DFT results

At the transition-state theory on HSE06-D3(BJ)//r²SCAN+rVV10 level, Hf(NO3)4 adsorbed on a full inhibitor layer of aniline (bound by aniline + OH* → C6H6N* + H2O; 4.2 per nm²) on OH-terminated amorphous HfO<sub>2</sub> (6.7 OH nm⁻²) (slab cell with a surface area of 1.19 nm²) (remark: not checked against measurements; one patch of a glass that a learned potential made; with estimated vibrations) shows a log10(k<sub>des</sub>/s⁻¹) for molecular desorption at 150 °C of 12.8. At the transition-state theory on r²SCAN+rVV10 level, (2,4-dimethylpentadienyl)(ethylcyclopentadienyl)ruthenium adsorbed on a full inhibitor layer of butanethiol (bound by BuSH → C4H9S* + ½ H2; 6.1 per nm²), less one molecule per cell, on clean Cu(111) (slab cell with a surface area of 1.48 nm²) (remark: not checked against measurements; with estimated vibrations) shows a log10(k<sub>des</sub>/s⁻¹) for molecular desorption at 150 °C of 12.6. At the transition-state theory on r²SCAN+rVV10 level, MoO2Cl2 adsorbed on a full inhibitor layer of (dimethylamino)dimethyl(octyl)silane (bound by SiMe2(nOct)(NMe2) + H* → SiC10H23* + C2H7N; 2.8 per nm²), less one molecule per cell, on OH-terminated amorphous SiO<sub>2</sub> (4.1 OH nm⁻²) (slab cell with a surface area of 1.45 nm²) (remark: not checked against measurements; one patch of a glass that a learned potential made; the reference layer relaxed to a lower form; the slab has a lower form; with estimated vibrations) shows a log10(k<sub>des</sub>/s⁻¹) for molecular desorption at 250 °C of 12.3.